crystal; space group; system; method; remark; result
monoclinic Hf4ZrS10; C2/m, no. 12; strained +1.5% in shear between [010] and [001]; r2SCAN+D3(BJ); -; "mean NN distance 2.531 angstrom; distance from zirconium to the closest atom in its first coordination shell 2.550 angstrom; longest Zr bond length in the first coordination shell 2.565 angstrom"
cubic Cu2TiO4; Fd-3m, no. 227; fixed Fe2TiO4 cell; DFT (r2SCAN); -; "mean NN distance 1.927 angstrom; ⟨d_NN⟩ (Cu site, 6-fold coordination) 2.097 angstrom"
rhombohedral ZnGaAsS; R3m, no. 160; (0001) in-plane biaxial strain of +1.6%, no out-of-plane cell relaxation; hybrid DFT (HSE06); -; "mean NN distance 2.403 angstrom; distance from arsenic to the closest atom in its first coordination shell 2.446 angstrom; longest As bond length in the first coordination shell 2.462 angstrom"
PdS; P63/mmc; +2% biaxial strain in the (0001) plane, other dimensions held; DFT-PBEsol; -; "mean NN distance 2.541 angstrom; distance from palladium to the closest atom in its first coordination shell 2.541 angstrom; longest Pd bond length in the first coordination shell 2.824 angstrom"
YPd2Zn; Pmma; on the lattice of YNi2Zn; DFT (r2SCAN); -; "mean NN distance 2.480 angstrom; avg. 1NN shell distance (Pd site) 2.686 angstrom"
tetragonal Sc6AlSn; P4/mmm, no. 123; strained +3% in shear between [001] and [100]; DFT (r2SCAN); -; "mean NN distance 3.091 angstrom; distance from aluminum to the closest atom in its first coordination shell 3.068 angstrom; longest Al bond length in the first coordination shell 3.161 angstrom"
tetragonal Sr2Pt4Si3; I-4m2, no. 119; (100) in-plane biaxial strain of -3%, no out-of-plane cell relaxation; DFT (r2SCAN); -; "mean NN distance 2.541 angstrom; distance from silicon to the closest atom in its first coordination shell 2.334 angstrom; longest Si bond length in the first coordination shell 2.532 angstrom"
monoclinic La2NTeF; C2/m, no. 12; fixed La2NSeF cell; DFT (r2SCAN); -; "mean NN distance 2.540 angstrom; ⟨d_NN⟩ (Te site, 5-fold coordination) 3.260 angstrom"
monoclinic Fe3Ir2Pt4Ni3; P2/m, no. 10; fixed Fe3Co2Pt4Ni3 cell; DFT-PBEsol; -; "mean NN distance 2.565 angstrom; ⟨d_NN⟩ (Ir site, 12-fold coordination) 2.592 angstrom"
tetragonal YSc2Pd3; P4/mmm, no. 123; (001) in-plane biaxial strain of +1.6%, no out-of-plane cell relaxation; DFT (r2SCAN); -; "mean NN distance 2.898 angstrom; distance from palladium to the closest atom in its first coordination shell 2.848 angstrom; longest Pd bond length in the first coordination shell 3.397 angstrom"
Ba2ScNbO6; Amm2; -4.5% biaxial strain in the (010) plane, other dimensions held; DFT-PBEsol; -; "mean NN distance 2.092 angstrom; distance from barium to the closest atom in its first coordination shell 2.698 angstrom; longest Ba bond length in the first coordination shell 2.918 angstrom"
orthorhombic WTiSi2; Pmn2_1, no. 31; (010) in-plane biaxial strain of -3.6%, no out-of-plane cell relaxation; DFT (r2SCAN); -; "mean NN distance 2.422 angstrom; distance from tungsten to the closest atom in its first coordination shell 2.424 angstrom; longest W bond length in the first coordination shell 2.530 angstrom"
tetragonal CdZn4Se5; I4/mmm, no. 139; fixed PbZn4Se5 cell; DFT (r2SCAN); -; "mean NN distance 2.640 angstrom; ⟨d_NN⟩ (Cd site, 6-fold coordination) 2.820 angstrom"
orthorhombic vanadium monotelluride (VTe); Cmcm, no. 63; fixed VSe cell; DFT-PBEsol; -; "mean NN distance 2.561 angstrom; ⟨d_NN⟩ (Te site, 6-fold coordination) 2.564 angstrom"
trigonal Pt2Ni3Pb4; P3m1, no. 156; fixed Pt2Ni3Sn4 cell; DFT (r2SCAN); -; "mean NN distance 2.586 angstrom; avg. 1NN shell distance (Pb site) 2.704 angstrom"
cubic silver tantalate (AgTaO3); Pm-3m, no. 221; fixed KTaO3 cell; DFT-PBEsol; -; "mean NN distance 2.160 angstrom; ⟨d_NN⟩ (Ag site, 12-fold coordination) 2.821 angstrom"
trigonal Ru7Al2; P-3m1, no. 164; fixed Fe7Al2 cell; DFT-PBEsol; -; "mean NN distance 2.384 angstrom; avg. 1NN shell distance (Ru site) 2.543 angstrom"
orthorhombic Cs4Ag2PAs; Amm2, no. 38; (100) in-plane biaxial strain of +1.6%, no out-of-plane cell relaxation; hybrid DFT (HSE06); -; "mean NN distance 3.138 angstrom; distance from cesium to the closest atom in its first coordination shell 3.790 angstrom; longest Cs bond length in the first coordination shell 4.530 angstrom"
tetragonal FePd4Zn; P4/mmm, no. 123; strained +3.6% in shear between [110] and [001]; DFT-PBEsol; not the ground state; "mean NN distance 2.545 angstrom; distance from iron to the closest atom in its first coordination shell 2.539 angstrom; longest Fe bond length in the first coordination shell 2.798 angstrom"
Sr2CaCoS6; P21/c; on the lattice of Sr2CaIrS6; DFT (r2SCAN); -; "mean NN distance 2.476 angstrom; ⟨d_NN⟩ (Co site, 6-fold coordination) 2.348 angstrom"
SnMnS3; P21/m; on the lattice of CoMnS3; DFT-PBEsol; -; "mean NN distance 2.229 angstrom; ⟨d_NN⟩ (Sn site, 6-fold coordination) 2.547 angstrom"
monoclinic La3Au3Al4Ga2; Cm, no. 8; strained +1.8% in shear between [001] and [010]; DFT (r2SCAN); -; "mean NN distance 2.734 angstrom; distance from aluminum to the closest atom in its first coordination shell 2.571 angstrom; longest Al bond length in the first coordination shell 2.881 angstrom"
trigonal In2Zn2O5; P-3m1, no. 164; fixed Sc2Zn2O5 cell; rev-vdW-DF2; -; "mean NN distance 2.117 angstrom; ⟨d_NN⟩ (In site, 3-fold coordination) 2.044 angstrom"
TiRu6Ge6; P6/mmm; on the lattice of TiCo6Ge6; DFT (r2SCAN); -; "mean NN distance 2.400 angstrom; ⟨d_NN⟩ (Ru site, 10-fold coordination) 2.470 angstrom"